We ran HSE06 on r2SCAN geometries on an O atom (bonded to 1 In and 3 Zn; 2.99 Å from the defect) at interstitial H (charge -1; as H on metal; nearest metals Zn at 1.6 Å, In at 1.8 Å, Zn at 2.3 Å, Zn at 3.3 Å and In at 3.4 Å) in amorphous InZnO_x (In/Zn = 1/2) (remark: such values missed their lab check; a learned potential made the glass; usually not the lowest form at this charge) and found that its C_Q(¹⁷O) is 3.05 MHz.
When the Hg_Si defect in quartz (SiO₂) (P3₂21, trigonal) (charge -1, spin 1/2, about C2 symmetry, nucleus: Si with 4 O at 1.60 to 1.62 Å, 6.23 Å from the atom with the most spin, mean of 2 alike) is calculated with DD-PBE0 on HSE06 geometries (remark: the isotropic part lacks core polarization), the Si-29 contact hyperfine constant is -1.20 MHz and the anisotropic ²⁹Si hyperfine constant b (A∥ = a + 2b) is -0.26 MHz.
We ran r2SCAN meta-GGA on Cd on Al's site at the Al core of the 90° Shockley partial in AlSb (F-43m) (Burgers vector 1/6⟨112⟩, line along ⟨110⟩, glide plane (111), core structure: glide set, with the double-period reconstruction, one defect per 17.5 Å of line) (remark: not checked against measurements; includes the potential of a charged line, which depends on the cell) and found that its charge transition level ε(+1/-1) at the dislocation core, relative to the bulk VBM is 0.62 eV.
We ran RPBE-D3(0) on r2SCAN+rVV10 geometries on single Ar atom on free-standing 1H-MoSe₂ (monolayer), O_Se substitutional defect on the upper face (remark: r2SCAN+rVV10 missed its lab check on the few such cases measured; bonds of the sheet break open; new bonds form within the sheet; partly strain, at r2SCAN+rVV10's lattice constant) and found that its relative energy of the membrane-crossing TS (free gas + sheet = 0) is 8.85 eV.
When cyclo[CCHCHCHCHCH] adsorbed on Ru/Si-terminated CsCl-type RuSi(110) precovered with 12.3 Si per nm² (0.97 nm² cell) is calculated with RPBE//rev-vdW-DF2 (remark: the same calculation in rev-vdW-DF2 missed its lab check on clean surfaces; the surface itself rearranges), the formation energy relative to CH₄(g) and H₂(g) is 7.71 eV and the adsorption energy penalty vs. the clean surface (positive = weaker binding) is -0.44 eV.
We ran r2SCAN+rVV10 on the reaction La* + 3 Cl* + 2 HNMe2(g) → La vacancy + LaCl(NMe2)2(g) + 2 HCl(g) at a top La atom (originally bonded to 8 Cl) on LaCl₃ (101̄0) surface (1.96 nm² cell) (remark: this method missed its lab check on which materials etch) and found that its overall reaction energy per removed atom is 7.68 eV.
When a surface W atom (bonded to 10 W, and to C and Cu of the adsorbate; level with the adsorbate-free surface's top heavy atom) beside the adsorbed product of the step Cu(acac)2 → Cu(acac)* + acac* on clean W(110) (coverage 0.88 per nm²) is calculated with r2SCAN on r2SCAN+rVV10 geometries (remark: the product may have lower forms), the Bader charge on W in the ground state is 0.25 e and the net Bader charge of the core-ionized tungsten atom, core-hole charge included is -0.35 e.
We ran r2SCAN+rVV10 with HSE06 band edges on the Pd_Al defect in Al₄Sb₃As (P4̄3m, cubic) (an ordered alloy) (remark: spin-orbit coupling matters here, and is left out; less sure for a partly filled d or f shell; a charge may not be stable) and found that its (−/2−) defect level above the top of the valence band is 1.40 eV and its (−/2−) defect level below the bottom of the conduction band is 0.03 eV.
When gaseous Ga(allyl) (name: (allyl)gallium) is calculated with binary-encounter-Bethe (BEB) theory on G0W0 levels//ωB97X-D3(BJ) (remark: not checked against measurements), the total ionisation cross section σ_ion for 50 eV electrons is 11.7 Å², the total ionisation cross section σ_ion for 70 eV electrons is 12.0 Å², the total ionisation cross section σ_ion for 100 eV electrons is 11.5 Å², the total ionisation cross section σ_ion for 200 eV electrons is 9.12 Å², the total ionisation cross section σ_ion for 500 eV electrons is 5.50 Å² and the total ionisation cross section σ_ion for 1000 eV electrons is 3.42 Å².
We ran r2SCAN+rVV10 on a free-standing (001) film of 6 cation layers cut from monoclinic (P21/c) ZrO2 (2×1 cell, bare, doped with 1 Y for Zr and 1 interstitial H per 54 Å² cell, dopants in the middle layers) (remark: not checked against measurements) and found that its average ECN of Y is 6.6, its average nearest-neighbor bond length of Y is 2.299 Å, its average atoms-in-molecules (AIM) charge on yttrium is 2.25 e, its shortest interatomic distance between Y and H is 2.60 Å and its bond-vector change averaged over bonds far from the dopants is 0.07 Å.
We ran PBEsol on HSE06 geometries on the V_O–Ba_Hf pair in monoclinic HfO₂ (charge -3, spin 1/2, on the O site with 3 Hf at a mean 2.08 Å, about C1 symmetry, nucleus: Ba with 7 O at 2.39 to 3.08 Å, part of the defect, 3.39 Å from the atom with the most spin) and found that its quadrupole coupling constant eQV_zz/h of ¹³⁷Ba is -114 MHz and its ∫(ρ↑ − ρ↓) dV over the atom's Voronoi cell is 0.033 electrons.
When cadmium diffusion via vacancies in OsAl (Pm3̄m, cubic) (on Al's site, paired with a vacancy of Al, rich limits set by the pure elements or spontaneous vacancies, ignoring other compounds) is calculated with RPBE on r2SCAN geometries (remark: the same calculation in r2SCAN missed its lab check; an upper bound; diffusion in real samples may be far faster), the Q with thermal equilibrium vacancies (Os-rich limit) is 5.06 eV and the Q with thermal equilibrium vacancies (Al-rich limit) is 5.79 eV.
When the gas-phase dissociative ionization e⁻ + MgCp(NHMe) → Mg(NHMe) + Cp⁺ + 2 e⁻ is calculated with CCSD(T)//ωB97X-D3(BJ) (remark: not checked against measurements), the thermochemical onset at 0 K is 12.04 eV.
When aqueous [Ce(P2O7)(H2O)6]⁻ (square antiprismatic, doublet, ligand bound by 2 phosphoryl O; ligand, in any protonation state: pyrophosphate) is calculated with B3LYP-D4/C-PCM with no outer waters, the Ce–O_phosphoryl distance is 2.375 Å, the d_min(Ce–OH2) is 2.575 Å and the max. cerium–water bond length r(Ce–O_w) is 2.666 Å.
We ran HSE06 hybrid DFT on the V_N–Sc_Al pair in w-AlN (charge -2, spin 1/2, about C1 symmetry, nucleus: Sc with 3 N at 2.13 to 2.18 Å, part of the defect and with the most spin) (remark: not checked against measurements; the sign means little, as η is near 1) and found that its e²qQ/h of ⁴⁵Sc is -10.0 MHz and its η_EFG is 0.98.
We ran DD-r2SCAN on C on O's site next to interstitial H in HfZrO4 (Pc) (on the O site with 2 Hf + 1 Zr neighbours at a mean 2.11 Å, net spin 1 μB at charge +2 and 0 μB at charge +1, in a metastable form at charge +1) (remark: it has rearranged away from the named sites; one charge is never the lowest (negative U); the host also self-traps holes; such values missed their lab check) and found that its vertical emission energy for recombination of a valence band hole with the defect in charge state +1 is 1.64 eV and its vertical photoionisation energy for hole release from charge state +2 is 3.90 eV.